First-principles data

NbFeIrNi (P2/m) | r2SCAN | magnetization M: 0.46 Bohr magnetons per atom